Computed values

Compound & Case & Method & Remark & NQCC C_Q for ¹⁷O [MHz] \\
\hline
InGaZnO4 (amorphous, low density, 5.53 g/cm³) & O atom (bonded to 1 In, 1 Ga and 1 Zn at 1.85 to 2.04 Å), defect-free, quenched sample 5 & LAK on r2SCAN geometries & such values missed their lab check; a learned potential made the glass; the sign means little, as η is near 1 & -4.16 \\